rev-vdW-DF2 gives SiI3 adsorbed on Si-terminated HfSi(210) (axes b < c < a) (remark: an adsorbate has partly split; some starts fell apart, so it may be short-lived) a nearest surface Hf distance from adsorbate I of 2.84 angstrom, a shortest bond from adsorbate Si to surface Si of 2.42 angstrom and a r_max(I–Si), adsorbate-internal bonds of 3.01 angstrom. ωB97X-D3(BJ) predicts that gaseous GeF4(PH3) (name: tetrafluoro(phosphine)germanium) has a Ge–F distance (center to ligand) of 1.727 angstrom, a germanium–phosphorus distance of 2.602 angstrom, a smallest F–Ge–F valence angle of 99 deg, a maximum bond angle θ(F-Ge-F) of 118 deg, a θ_min(F–Ge–P) of 81 deg and a maximum bond angle θ(F-Ge-P) of 180 deg. transition-state theory on r2SCAN+rVV10 predicts that (dimethylamino)dimethyl(3,3,3-trifluoropropyl)silane adsorbed on Mo(110) (clean surface) (lateral cell area 1.12 nm², under 10 Pa of gas) has a lg θ_eq for molecular adsorption at 250 °C, with no reactions considered of -1.7. DD-RSH-CAM gives interstitial F in Si2CN4 [Aea2] (remark: the guest may have taken a host atom's site) a minimum F–Si interatomic distance in charge state 0 of 1.55 angstrom. harmonic transition-state theory on rev-vdW-DF2 predicts that loss of one I atom from adsorbed SiCl3I to the surface, forming SiCl3* and I*, on Si-terminated TaSi2(10-12) (remark: this method missed its lab check on barriers) has a log10 of the forward rate constant in s⁻¹ at 200 °C of 10.4, a log10 of the forward rate constant in s⁻¹ at 300 °C of 10.8, a log10 of the forward rate constant in s⁻¹ at 400 °C of 11.1 and a log10 of the reaction probability per incident gas molecule at 300 °C of -2.1. HSE06-D3(BJ)//r2SCAN+rVV10 predicts that the etch step (*Si)2SiBr2 + HBr(g) → (*Si)SiBr3 + *SiH (HBr breaking the Si-Si back bond; once the site has reacted with 1 Br2) on Si(100)-(2×1), with one Br on each dimer atom (1.18 nm² cell) (remark: not checked against measurements; includes the strain of a crowded layer; one ligand starts as a bridge to another atom) has a ΔE_ads before reaction (negative if bound) of -0.28 eV. r2SCAN-D4/SMD//B3LYP-D4 gives the aqueous cleavage of the Si-F bond of Si(SiH3)3-F (a cluster model of silicon after a halogen's etch) by water (helped by F⁻) (3 extra explicit H2O, [etchant] = 1 M, associative pathway) (remark: this method missed its lab check; the change with temperature is unreliable) a log₁₀(k_TST/s⁻¹) per bond (80 °C, [etchant] = 1 M) of 3.7. scalar-relativistic LDA gives the Mg–Ga pair (neutral atoms, isolated) (lowest potential curve found, separated-atom asymptote set to zero) (remark: not checked against measurements) an interaction energy ΔE_int at 0.2 Å of 7101.2 eV, an interaction energy ΔE_int at 0.25 Å of 4507.0 eV, an interaction energy ΔE_int at 0.3 Å of 2947.0 eV, an interaction energy ΔE_int at 0.35 Å of 1995.8 eV, an interaction energy ΔE_int at 0.4 Å of 1393.0 eV and an interaction energy ΔE_int at 0.45 Å of 999.5 eV.